Simulation summary

RuNiGeSi [P21/m] / SevenNet-0 (machine-learned potential) / cell volume per atom 13.8 Å³/atom
ordered Ge1.5Si1.5N4 [P-6, no. 174], neutral Ge vacancy, 28-atom simulation cell / DFT-r2SCAN / theoretical widest band gap in the vicinity of the Fermi level 1.852 eV / theoretical gap between the highest occupied and lowest unoccupied levels 0.620 eV
ZnGeN2 [R3m], (11-20) surface, 6.4 Å film / DFT-PBE (remark: doubtful: it includes the strain energy of another functional's geometry) / γ_surf 1.11 J/m^2
ScBiSb2Te6 [Pm], sheet, 1 layer / PBE+D3(BJ) / cleaving energy 0.45 J/m^2
NiPb3P4 (nickel lead phosphide) [I-42m, no. 121] / DFT-PBE / minimum optical phonon frequency ω_min at the Γ point (imaginary modes negative) 52.10 1/cm
GaIn3Te2Se2 [Cm, no. 8] / r²SCAN+D4 / me* 0.12 m0
ordered Hf0.5Ti0.5O2 [P-42_1m, no. 113], (0 0 1) surface plane, 18.5 Å thin film / DFT-PBEsol / theoretical band gap Eg 2.44 eV [observed: Hf0.5Ti0.5O2 (orthorhombic, Pbcn): optical gap = 3.42 eV (film, annealed, indirect allowed transition, XPS Hf:Ti 0.38:0.62, optical absorption)]
CdMg2Zn2Te5 (cadmium magnesium zinc telluride) [Pm, no. 6] / DFT-PBEsol / me* 0.11 m0